1. Si<sub>3</sub>GeO<sub>8</sub> (#148), biaxially strained by +3% in the (0001) plane, cell otherwise fixed: HSE06@PBE computed E<sub>gap</sub> 3.54 eV